DFT results

Task: estimate the PBEsol (partly with r2SCAN force constants) + T-matrix and Boltzmann transport result for Fe substituting for In in indium gallium zinc oxide (ZnInGaO4) [R3m] (ordered model, charge +2, 3 unpaired electrons, no free-carrier scattering, 1e20 defects/cm³) (remark: the same calculation in r2SCAN missed its lab check on dopants that give free carriers; the defect's scattering is probably a little low; leaves out scattering by the defect's spin or reorientation; the change in the bonds probably reaches beyond the atoms calculated; the real, disordered material conducts heat much less well).
Answer: lattice thermal conductivity perpendicular to the c axis at 300 K 19.6 W/m-K and κ_ph(300 K) along c 15.6 W/m-K

Task: estimate the ωB97M-V//ωB97X-D3(BJ) result for the gas-phase dissociation AlCl2(dmp) → AlCl(dmp) + Cl (dmp: 3-dimethylaminopropyl) (remark: not checked against measurements).
Answer: bond cleavage energy at 0 K 5.55 eV

Q: What does HSE06 on r2SCAN geometries give for an O atom (bonded to 2 In and 1 Ga; 3.27 Å from the defect) at interstitial H (charge -1; as H on metal; nearest metals Ga at 1.6 Å, Zn at 2.0 Å, In at 2.7 Å, Zn at 3.0 Å and Zn at 3.3 Å) in a-In–Ga–Zn–O with cation ratio In:Ga:Zn = 4:2:3 (remark: such values missed their lab check; a learned potential made the glass; usually not the lowest form at this charge)?
A: The C_Q(¹⁷O) is 5.57 MHz.

Task: estimate the scalar-relativistic r2SCAN result for an isolated pair of neutral Cu and Ba atoms (lowest electronic state found, the interaction energy over the bare nuclei's repulsion) (remark: not checked against measurements).
Answer: screening function at r = 0.3 Å 0.124, screening function at r = 0.35 Å 0.0971, screening function at r = 0.4 Å 0.0778, screening function at r = 0.45 Å 0.0615, screening function at r = 0.5 Å 0.0488 and screening function at r = 0.6 Å 0.0323